First-principles data

[PBEsol ΔSCF on r²SCAN+rVV10 geometries] bare m-HfO2(001) surface, surface Hf atom (bonded to 4 O, and to N of the adsorbate; 1.0 Å below the adsorbate-free surface's top heavy atom) beside reacted SiH(NMe2)3 (split into C4H13N2Si (on Hf and O) and C2H6N (on Hf)), coverage 0.95 per nm² (remark: its lab check passed, but had no case like this; the surface is metastable, as it has a lower form; other products may be lower; less sure for a transition metal in a compound): XPS chemical shift of Hf 4f7/2 from the substrate component = -0.21 eV